Calculations on LiMg3Ti7SiO16 [P1] with HSE06 yield a formation energy of -3.0 eV per atom.
Calculations on CaNbGa4S [P4/nmm] with r2SCAN yield a formation energy of -0.7 eV per atom.
With r2SCAN, we obtain for Co5Pt4Ge [P4/m] a formation energy of -0.1 eV per atom.
With r2SCAN, we obtain for GaS [C2/m] a formation energy of -0.7 eV per atom. When GaS (P63/mmc) is measured, the formation enthalpy is -209.3 kJ/mol, or -1.085 eV/atom (298 K).
Calculations on Ti4Sb7Se17 [P-1] with r²SCAN+D4 yield a formation energy of -0.7 eV per atom.
With r²SCAN+rVV10, we obtain for Pt2SnH2 [I4/mmm] a formation energy of 0.1 eV per atom.
Calculations on HfTaNbC3 [C2/m] with r2SCAN yield a formation energy of -0.8 eV per atom.
Calculations on Ta2Re4Fe6Os [R-3m] with r2SCAN yield a formation energy of 0.0 eV per atom.
With r²SCAN+rVV10, we obtain for SrPd3O4 [Pm-3n] a formation energy of -1.4 eV per atom.
With r2SCAN, we obtain for HfCo15Ga16 [Fm-3m] a formation energy of -0.2 eV per atom.
With r²SCAN+rVV10, we obtain for Cu3Sn2Si3P6 [I-43m] a formation energy of -0.1 eV per atom.
Calculations on InSn3 [P-4m2] with PBEsol yield a formation energy of 0.0 eV per atom.
With r2SCAN, we obtain for Ti4Pd20AgAu11In4 [P4/mmm] a formation energy of -0.4 eV per atom.
Calculations on CsCuHfTe3 [Cmcm] with r2SCAN yield a formation energy of -0.9 eV per atom.
With r2SCAN, we obtain for Cd4Ta3SbO14 [R-3m] a formation energy of -2.3 eV per atom.
Calculations on CaNi35Zn22Ge6 [Cmmm] with r2SCAN yield a formation energy of -0.2 eV per atom.
With r2SCAN, we obtain for SrBeBiH [P6_3mc] a formation energy of -0.5 eV per atom.
Calculations on K4Co2W2N7 [P-1] with r2SCAN yield a formation energy of -0.4 eV per atom.
With r²SCAN+rVV10, we obtain for CsSc2S3 [P-3m1] a formation energy of -2.1 eV per atom.
With r2SCAN, we obtain for ReAl2 [I4/mmm] a formation energy of -0.3 eV per atom.
Calculations on Li4Zn2GaAsS8 [C2] with r²SCAN+rVV10 yield a formation energy of -1.0 eV per atom.
With r2SCAN, we obtain for Ti4ReN5 [I4/m] a formation energy of -1.4 eV per atom.
With r2SCAN, we obtain for KSr2ThRhZn3 [P3m1] a formation energy of -0.3 eV per atom.
With r2SCAN, we obtain for Sm2ReBC [Pnma] a formation energy of -0.4 eV per atom.
Calculations on Li3NbO4 [Pmn21] with r2SCAN yield a formation energy of -2.6 eV per atom.
Calculations on Sb2Se3 [P2_1/c] with r²SCAN+D4 yield a formation energy of -0.3 eV per atom. As measured, Sb2Se3 (orthorhombic, Pnma) has a formation enthalpy of -127 kJ/mol.
Calculations on AgMg2InS4 [Cm] with r2SCAN yield a formation energy of -1.1 eV per atom.
Calculations on Ag5Hf2F13 [P1] with r²SCAN+rVV10 yield a formation energy of -2.6 eV per atom.
With r2SCAN, we obtain for Co8Al12Ge3Si [R-3m] a formation energy of -0.3 eV per atom.
With r²SCAN+U, we obtain for LiFeSiO4 [R3] a formation energy of -2.5 eV per atom.
Calculations on Ta2NbC2Sb [P6_3/mmc] with r2SCAN yield a formation energy of -0.4 eV per atom.
Calculations on CaYAlO4 [Pnma] with r2SCAN yield a formation energy of -3.5 eV per atom.